Computed values

- MgZn5O6 [P-3m1], under uniaxial strain of -3% in the [11-20] direction, other dimensions fixed: PET-OMAD-S (machine-learned potential) E_strained − E_unstrained 8.829 meV per atom, tension-positive uniaxial stress -10.13 GPa
- Y2InN3 [P-3m1], under uniaxial strain of +2% in the [0001] direction: LDA E_strained − E_unstrained 4.800 meV per atom, tension-positive uniaxial stress 5.928 GPa
- orthorhombic PVO4 [Cmcm], -2.25% biaxial (001) strain at constant perpendicular cell length: PET-OMat-S (machine-learned potential) E_strained − E_unstrained 10.64 meV per atom, mean in-plane stress σ∥ (positive = tensile) -7.043 GPa
- Sn2GeTe3 [P-3m1], under uniaxial strain of +2.4% in the [1-100] direction: PET-OMat-S (machine-learned potential) E_strained − E_unstrained 2.069 meV per atom, tension-positive uniaxial stress 0.914 GPa
- SnSb2Se2Te2 [R3m], under uniaxial strain of +1% in the [1-100] direction: LDA E_strained − E_unstrained 0.533 meV per atom, tension-positive uniaxial stress 0.597 GPa
- Cs2SbCl6 [I41/amd], under biaxial strain of -4.5% in the (100) plane: MACE-MPA-0 (machine-learned potential) E_strained − E_unstrained 6.798 meV per atom, mean in-plane stress σ∥ (positive = tensile) -0.726 GPa
- Co2NiCu2 [P3m1], +1.5% uniaxial strain along [0001]: EAM (force field) E_strained − E_unstrained 1.912 meV per atom, tension-positive uniaxial stress 3.558 GPa
- In6AlAs4Sb3 [Imm2], -1% biaxial strain in the (001) plane: SevenNet-l3i5+D3(BJ) (machine-learned potential) E_strained − E_unstrained 1.143 meV per atom, mean in-plane stress σ∥ (positive = tensile) -0.606 GPa
- ordered Ga0.5Al0.5N [P3m1], under biaxial strain of -0.8% in the (10-10) plane: PET-MAD-S 1.6 (machine-learned potential) E_strained − E_unstrained 1.711 meV per atom, mean in-plane stress σ∥ (positive = tensile) -3.223 GPa
- In6PNAs4 [Pmm2], under biaxial strain of -1.2% in the (001) plane: PBEsol E_strained − E_unstrained 1.954 meV per atom, mean in-plane stress σ∥ (positive = tensile) -0.995 GPa
- zinc-blende CdSe, under uniaxial strain of +1% in the [110] direction: MACE-MPA-0 (machine-learned potential) E_strained − E_unstrained 0.326 meV per atom, tension-positive uniaxial stress 0.344 GPa
- LaAlO3 [Imma], under biaxial strain of -2% in the (001) plane: PBEsol E_strained − E_unstrained 12.22 meV per atom, mean in-plane stress σ∥ (positive = tensile) -9.263 GPa